Calculated properties

When NiAg8 (#139) (under +2.25% shear between [001] and [100]) is calculated with SCAN, the theoretical band gap Eg is 0.00 eV. When KLi3Ta4O12 (#204) is calculated with SevenNet-l3i5 (machine-learned potential), the volume per atom is 11.4 A^3/atom. We ran SevenNet-0 (machine-learned potential) on V4Mo3Fe (#123) and found that its volume per atom is 13.9 A^3/atom. When AuSn2Sb3 (#9) is calculated with PET-OMat-S (machine-learned potential), the volume per atom is 35.2 A^3/atom.